First-principles data

We ran DFT-PBE on the neutral C vacancy ($\mathrm{V_{C}}$) in zinc-blende SnC (32-atom host supercell, Sn-rich regime) and found that its formation energy is 2.5 eV.
When a neutral Se interstitial in PdSe2 (Pbca) (24-atom cell, Se-rich) is calculated with rVV10, the formation energy is 2.9 eV.